{"formula": "the reaction chd* → cyclo[CH2CHCHCHCHCH]* + H* on Ru(10-11)", "case": "chd: 1,3-cyclohexadiene", "xc": "RPBE//rev-vdW-DF2", "remark": "the top lies below the separated reactants or products", "intrinsic activation energy of the surface step, from the adsorbed reactant [eV]": -0.15, "Ea,app (from the gas-phase reactant) [eV]": -1.04}